First-principles data

fourth transition state in the aqueous cleavage of the B-N bond of B(OH)2-NHB(NH2)2 (a cluster model of boron nitride) by F⁻, 3 further explicit waters, etchant at 1 mol/L, associative path; at this point: B-N breaks by ωB97M-V/SMD//B3LYP-D4 => Wiberg bond index of the B–N bond to the leaving group 0.28, IAO net charge q(B) of the central atom 0.90 e, partial charge on the leaving nitrogen from intrinsic atomic orbital analysis -0.78 e
first transition state in the aqueous cleavage of the B-N bond of B(OH)2-NHBH2 (a cluster model of boron nitride) by HF with H3O⁺, 3 further explicit waters, etchant at 1 mol/L, its parts already together, associative path; at this point: B-F forms and H transfer by ωB97M-V/SMD//B3LYP-D4 => Wiberg bond index of the B–N bond to the leaving group 0.87, IAO net charge q(B) of the central atom 0.90 e, partial charge on the leaving nitrogen from intrinsic atomic orbital analysis -0.82 e, Wiberg bond index of the forming B–F bond 0.31